Er substituting for Si (ErSi) in 4H-SiC (4H, Si(k) site, q = -1, defect concentration 1×10²⁰ cm⁻³, free-carrier scattering neglected) was studied in HSE06 (partly with r2SCAN force constants) + T-matrix and Boltzmann transport (remark: the same calculation in r2SCAN missed its lab check on dopants that give free carriers; the defect's scattering is probably a little low; from a small supercell, whose images affect the defect strongly), where its phonon thermal conductivity normal to the c-axis at room temperature equals 143 W m-1 K-1 and its κph(300 K) along c equals 124 W m-1 K-1.